{"formula": "polar orthorhombic hafnium(IV) oxide", "sg": "Pca2₁, orthorhombic", "case": "silicon atom occupying a hafnium lattice site neighboring a titanium atom occupying a hafnium lattice site (Si_{Hf}–Ti_{Hf})", "xc": "r2SCAN", "remark": "Si_Hf–Ti_Hf(-4) may not be converged", "binding energy (positive if they attract) (Si_Hf(-2) + Ti_Hf(-2) → Si_Hf–Ti_Hf(-4)) [eV]": -0.32}